DFT results

- ordered Sc0.75In0.25N (Cmmm, no. 65), under uniaxial strain of -2% in the [001] direction: LDA direction-averaged hole mass mh (harmonic mean) 0.352 m₀
- HfSiN2O (Cc, no. 9): SevenNet-l3i5 (machine-learned potential) K0 146 GPa
- Ge3Si2 (R3m), -1.6% biaxial strain in the (0001) plane: PBE strain perpendicular to the (0001) plane 0.584 %
- Co3Al (P-3m1, no. 164), under uniaxial strain of -1% in the [11-20] direction: PBE average lateral strain 0.269 %